DFT results

| crystal | case | method | remark | longest Zn-C bond length within the adsorbate [Å] | C-C bond length within the adsorbate [Å] |
|---|---|---|---|---|---|
| Zn(C2H5)2* on hfac-precovered Ru(0001) (1.3 hfac/nm²) | 1.59 nm² cell, hfac: hexafluoroacetylacetonate | rev-vdW-DF2 | an adsorbed state may be short-lived; it may split as it lands | 1.96 | 1.53 |